Simulation summary

(10-11)-oriented intermetallic TaNb6Co6 surface (space group R-3m), 8.4 Å thick layer
functional: DFT-r2SCAN
vacuum work function: 4.1 eV

intermetallic Zr2PdAl3 (space group R-3m), Ti-on-Zr substitution (TiZr), 1 of 8 replaced
functional: r2SCAN+SOC
density of states within about 0.4 eV of the Fermi energy: 0.809 states/eV per atom

manganese gold nitride (Mn2AuN) (space group R-3m), (11-20) surface, 4.3 Å thick layer
functional: DFT-PBEsol
remark: doubtful
density of states within about 0.2 eV of the Fermi energy: 0.651 states/eV per atom
spin polarization near EF: -18.70 %
highest spin magnetic moment among all atomic sites: 2.925 μB

CdZnS2 (space group Cm), (010) surface, 7.9 Å film
functional: PBEsol+D3
ionization energy: 6.1 eV